Calculated properties

DFT (r2SCAN) run on amorphous Ga-Zn-O with Ga:Zn = 1:5, O atom (bonded to 4 Zn; 3.15 Å from the defect) at an O vacancy holding two H (charge +2; as one H on metal and a hydroxyl; the missing O was bonded to 4 Zn; nearest metals Zn at 1.9 Å, Zn at 2.0 Å, Zn at 2.4 Å, Zn at 2.7 Å and Zn at 3.5 Å) (remark: such values missed their lab check; a learned potential made the glass) finished: ¹⁷O C_Q = -2.57 MHz, quadrupolar asymmetry = 0.79
r2SCAN with semicore states run on amorphous In-Ga-Zn-O (In:Ga:Zn = 2:1:3), O atom (bonded to 1 In and 2 Zn at 1.86 to 2.04 Å), non-defective cell, melt-quench realization 3 (remark: such values missed their lab check; a learned potential made the glass) finished: ¹⁷O C_Q = 4.66 MHz
DFT (r2SCAN) run on amorphous In-Ga-O with In:Ga = 1:2, O atom (bonded to 2 In and 1 Ga; 3.43 Å from the defect) at an O vacancy holding two H (charge 0; as two H on metals; the missing O was bonded to 1 In and 2 Ga; nearest metals Ga at 2.0 Å, Ga at 2.2 Å, In at 2.3 Å, Ga at 2.8 Å and Ga at 3.5 Å) (remark: such values missed their lab check; a learned potential made the glass) finished: ¹⁷O C_Q = 4.67 MHz, quadrupolar asymmetry = 0.33
LAK on r2SCAN geometries run on amorphous Ga-Zn-O with Ga:Zn = 1:2, O atom (bonded to 1 Ga and 3 Zn; 3.72 Å from the defect) at an O vacancy (charge +2; the missing O was bonded to 1 Ga and 2 Zn; nearest metals Zn at 1.8 Å, Ga at 1.9 Å, Zn at 2.2 Å, Ga at 3.1 Å and Zn at 3.4 Å) (remark: such values missed their lab check; a learned potential made the glass; includes a lasting rearrangement of the glass) finished: ¹⁷O C_Q = 2.51 MHz
DFT (r2SCAN) run on amorphous In-Ga-Zn-O (In:Ga:Zn = 1:2:1), O atom (bonded to 2 In and 2 Zn; 3.10 Å from the defect) at an O vacancy with one H 3.9 Å away (charge -1; as H on metal; the missing O was bonded to 2 Ga and 1 Zn; the metals nearest to the vacant site are Ga at 1.3 Å, Ga at 2.1 Å, In at 2.1 Å, Ga at 3.3 Å and Ga at 3.4 Å) (remark: such values missed their lab check; a learned potential made the glass; metals trap two of the electrons, and in HSE06 such forms are almost never as stable as charge +1) finished: ¹⁷O C_Q = 4.06 MHz, quadrupolar asymmetry = 0.40
DFT (r2SCAN) run on amorphous Ga-Zn-O with Ga:Zn = 5:1, O atom (bonded to 3 Ga; 2.61 Å from the defect) (the higher in coupling of 2 such) at an O vacancy holding two H (charge +2; as one H on metal and a hydroxyl; the missing O was bonded to 3 Ga; nearest metals Ga at 1.9 Å, Ga at 2.0 Å, Ga at 2.1 Å, Zn at 3.0 Å and Ga at 3.1 Å) (remark: such values missed their lab check; a learned potential made the glass) finished: ¹⁷O C_Q = 5.98 MHz, quadrupolar asymmetry = 0.49
DFT (r2SCAN) run on amorphous In-Zn-O with In:Zn = 5:1, O atom (neighbours Zn at 2.00 Å (which has 4 O), In at 2.11 Å (5 O), In at 2.19 Å (6 O), In at 2.41 Å (5 O); 3.24 Å from the defect) at an O vacancy (charge 0; the missing O was bonded to 3 In; nearest metals In at 1.7 Å, In at 1.8 Å, In at 2.1 Å, In at 3.5 Å and In at 3.8 Å) (remark: such values missed their lab check; a learned potential made the glass; it may ionize in a larger cell) finished: ¹⁷O C_Q = 1.13 MHz, quadrupolar asymmetry = 0.25
DFT (r2SCAN) run on amorphous Ga-Zn-O with Ga:Zn = 2:1, O atom (bonded to 2 Ga and 1 Zn; 3.39 Å from the defect) at interstitial H (charge -1; as H on metal; nearest metals Ga at 1.6 Å, Zn at 2.5 Å, Zn at 3.0 Å, Zn at 3.1 Å and Zn at 3.2 Å) (remark: such values missed their lab check; a learned potential made the glass; usually not the lowest form at this charge) finished: ¹⁷O C_Q = 4.97 MHz, quadrupolar asymmetry = 0.40
LAK on r2SCAN geometries run on amorphous In-Ga oxide (In:Ga = 1:5), O atom (bonded to 3 Ga; 2.68 Å from the defect) (the lower in coupling of 2 such) at an O vacancy holding two H (charge 0; as two H on metals; the missing O was bonded to 3 Ga; nearest metals Ga at 1.9 Å, Ga at 2.0 Å, Ga at 2.1 Å, Ga at 3.7 Å and Ga at 3.9 Å) (remark: such values missed their lab check; a learned potential made the glass) finished: ¹⁷O C_Q = 3.43 MHz
LAK on r2SCAN geometries run on amorphous In-Zn-O with In:Zn = 1:1, O atom (bonded to 4 In; 2.96 Å from the defect) at interstitial H (charge +1; as a hydroxyl; nearest metals Zn at 2.5 Å, In at 2.6 Å, In at 2.6 Å, In at 2.7 Å and In at 3.1 Å) (remark: such values missed their lab check; a learned potential made the glass; includes a lasting rearrangement of the glass) finished: ¹⁷O C_Q = 1.61 MHz
LAK on r2SCAN geometries run on amorphous In-Ga-O with In:Ga = 2:1, O atom (bonded to 1 In and 3 Ga; to 1 In and 2 Ga without the defect; 1.59 Å from the defect) at an O vacancy (charge +2; the missing O was bonded to 2 In and 2 Ga; nearest metals In at 1.8 Å, Ga at 2.1 Å, In at 2.2 Å, Ga at 2.6 Å and Ga at 3.4 Å) (remark: such values missed their lab check; a learned potential made the glass; includes a lasting rearrangement of the glass; the sign means little, as η is near 1) finished: ¹⁷O C_Q = 3.74 MHz
r2SCAN with semicore states run on amorphous In-Zn-O with In:Zn = 1:2, O atom (bonded to 2 In and 2 Zn at 1.97 to 2.34 Å), non-defective cell, melt-quench realization 7 (remark: such values missed their lab check; a learned potential made the glass; the sign means little, as η is near 1) finished: ¹⁷O C_Q = 2.14 MHz
r2SCAN with semicore states run on amorphous In-Ga-O with In:Ga = 1:1, O atom (bonded to 1 In and 2 Ga at 1.81 to 2.10 Å), non-defective cell, melt-quench realization 6 (remark: such values missed their lab check; a learned potential made the glass) finished: ¹⁷O C_Q = 5.14 MHz
HSE06 on r2SCAN geometries run on amorphous In-Ga-Zn-O (In:Ga:Zn = 2:1:2), O atom (bonded to 1 In, 1 Ga and 2 Zn; 3.32 Å from the defect) at interstitial H (charge +1; as a hydroxyl; nearest metals In at 2.6 Å, Zn at 2.7 Å, In at 2.7 Å, Ga at 2.7 Å and In at 3.0 Å) (remark: such values missed their lab check; a learned potential made the glass; the sign means little, as η is near 1) finished: ¹⁷O C_Q = 3.89 MHz
DFT (r2SCAN) run on amorphous In-Ga-Zn-O (In:Ga:Zn = 3:2:1), O atom (bonded to 2 In and 1 Ga; 2.39 Å from the defect) at interstitial H (charge -1; as H on metal; nearest metals In at 1.8 Å, Ga at 1.9 Å, Ga at 2.3 Å, In at 2.6 Å and Ga at 3.7 Å) (remark: such values missed their lab check; a learned potential made the glass; usually not the lowest form at this charge; includes a lasting rearrangement of the glass) finished: ¹⁷O C_Q = 4.28 MHz, quadrupolar asymmetry = 0.41
r2SCAN with semicore states run on amorphous In-Ga-Zn-O (In:Ga:Zn = 1:3:6), O atom (bonded to 1 Ga and 3 Zn at 1.86 to 2.07 Å), non-defective cell, melt-quench realization 6 (remark: such values missed their lab check; a learned potential made the glass) finished: ¹⁷O C_Q = -2.21 MHz
DFT (r2SCAN) run on amorphous In-Ga-Zn-O (In:Ga:Zn = 1:1:4), O atom (bonded to 2 In and 2 Zn; 2.96 Å from the defect) at interstitial H (charge +1; as a hydroxyl; nearest metals Zn at 2.4 Å, Ga at 2.4 Å, Zn at 2.6 Å, In at 2.7 Å and Ga at 2.8 Å) (remark: such values missed their lab check; a learned potential made the glass; includes a lasting rearrangement of the glass) finished: ¹⁷O C_Q = 2.10 MHz, quadrupolar asymmetry = 0.43
LAK on r2SCAN geometries run on amorphous InGaZnO4, O atom (bonded to 1 Ga and 3 Zn; to 1 Ga and 2 Zn without the defect; 2.87 Å from the defect) at interstitial H (charge +1; as a hydroxyl; nearest metals In at 2.5 Å, Zn at 2.5 Å, Zn at 2.5 Å, Ga at 2.8 Å and Zn at 3.1 Å) (remark: such values missed their lab check; a learned potential made the glass) finished: ¹⁷O C_Q = 3.59 MHz
LAK on r2SCAN geometries run on amorphous In-Ga-O with In:Ga = 3:1, O atom (bonded to 2 In and 2 Ga at 1.93 to 2.47 Å), non-defective cell, melt-quench realization 7 (remark: such values missed their lab check; a learned potential made the glass) finished: ¹⁷O C_Q = -2.29 MHz
HSE06 on r2SCAN geometries run on amorphous-phase Ga₂O₃, O atom (bonded to 3 Ga; 2.54 Å from the defect) at an O vacancy holding one H (charge -1; as H on metal; the missing O was bonded to 3 Ga; nearest metals Ga at 1.5 Å, Ga at 1.8 Å, Ga at 2.2 Å, Ga at 3.3 Å and Ga at 3.4 Å) (remark: such values missed their lab check; a learned potential made the glass; metals trap two of the electrons) finished: ¹⁷O C_Q = 6.54 MHz
LAK on r2SCAN geometries run on amorphous In-Zn-O with In:Zn = 2:1, O atom (bonded to 2 In and 2 Zn at 1.92 to 2.29 Å), non-defective cell, melt-quench realization 8 (remark: such values missed their lab check; a learned potential made the glass) finished: ¹⁷O C_Q = -1.25 MHz
r2SCAN with semicore states run on amorphous In-Ga-Zn-O (In:Ga:Zn = 2:3:1), O atom (bonded to 1 In, 2 Ga and 1 Zn at 1.90 to 2.47 Å), non-defective cell, melt-quench realization 8 (remark: such values missed their lab check; a learned potential made the glass) finished: ¹⁷O C_Q = 6.06 MHz
LAK on r2SCAN geometries run on amorphous In-Ga-Zn oxide (In:Ga:Zn = 1:3:2), O atom (bonded to 1 In and 3 Zn; 2.80 Å from the defect) at an O vacancy holding two H (charge 0; as two H on metals; the missing O was bonded to 1 Ga and 3 Zn; nearest metals Zn at 1.7 Å, Zn at 2.0 Å, Ga at 2.3 Å, Zn at 2.9 Å and Ga at 3.2 Å) (remark: such values missed their lab check; a learned potential made the glass) finished: ¹⁷O C_Q = -2.87 MHz
DFT (r2SCAN) run on amorphous In-Ga-Zn oxide (In:Ga:Zn = 5:1:3), O atom (neighbours Zn at 1.91 Å (which has 4 O), Zn at 1.97 Å (4 O), In at 2.20 Å (4 O), In at 2.33 Å (4 O); 2.63 Å from the defect) at an O vacancy with one H 2.5 Å away (charge -1; as H on metal; the missing O was bonded to 3 In and 1 Zn; the metals nearest to the vacant site are In at 1.6 Å, In at 1.8 Å, Zn at 2.7 Å, In at 2.7 Å and In at 3.3 Å) (remark: such values missed their lab check; a learned potential made the glass; metals trap two of the electrons, and in HSE06 such forms are almost never as stable as charge +1) finished: ¹⁷O C_Q = 2.89 MHz, quadrupolar asymmetry = 0.61
LAK on r2SCAN geometries run on amorphous In-Ga-Zn-O (In:Ga:Zn = 1:4:1), O atom (bonded to 2 Ga and 1 Zn; 3.61 Å from the defect) at interstitial H (charge -1; as H on metal; nearest metals Ga at 1.6 Å, Ga at 2.1 Å, In at 3.1 Å, Ga at 3.3 Å and Ga at 3.4 Å) (remark: such values missed their lab check; a learned potential made the glass; usually not the lowest form at this charge; includes a lasting rearrangement of the glass) finished: ¹⁷O C_Q = 5.23 MHz
HSE06 on r2SCAN geometries run on amorphous In-Ga-Zn-O (In:Ga:Zn = 10:1:1), O atom (bonded to 3 In and 1 Ga; 2.98 Å from the defect) at an O vacancy (charge +2; the missing O was bonded to 4 In; nearest metals In at 2.2 Å, In at 2.4 Å, In at 2.7 Å, In at 2.8 Å and In at 3.5 Å) (remark: such values missed their lab check; a learned potential made the glass) finished: ¹⁷O C_Q = -2.80 MHz
DFT (r2SCAN) run on amorphous In2O3, O atom (bonded to 3 In; 2.72 Å from the defect) at interstitial H (charge -1; as H on metal; nearest metals In at 1.9 Å, In at 2.0 Å, In at 2.8 Å, In at 3.3 Å and In at 3.6 Å) (remark: such values missed their lab check; a learned potential made the glass; usually not the lowest form at this charge) finished: ¹⁷O C_Q = 5.27 MHz, quadrupolar asymmetry = 0.53
HSE06 on r2SCAN geometries run on amorphous In-Zn-O with In:Zn = 1:3, O atom (bonded to 2 In and 2 Zn; 3.39 Å from the defect) at an O vacancy (charge 0; the missing O was bonded to 2 In and 2 Zn; nearest metals In at 1.5 Å, In at 2.0 Å, Zn at 2.5 Å, Zn at 2.9 Å and Zn at 3.0 Å) (remark: such values missed their lab check; a learned potential made the glass; includes a lasting rearrangement of the glass) finished: ¹⁷O C_Q = 4.58 MHz
HSE06 on r2SCAN geometries run on amorphous In-Ga-Zn-O (In:Ga:Zn = 5:1:6), O atom (bonded to 1 In, 1 Ga and 1 Zn; 3.70 Å from the defect) at interstitial H (charge -1; as a hydroxyl; nearest metals Zn at 2.3 Å, Zn at 2.4 Å, Zn at 2.5 Å, In at 2.9 Å and Zn at 2.9 Å) (remark: such values missed their lab check; a learned potential made the glass; it may ionize in a larger cell; metals trap two of the electrons, and in HSE06 such forms are almost never as stable as charge +1; includes a lasting rearrangement of the glass) finished: ¹⁷O C_Q = 5.41 MHz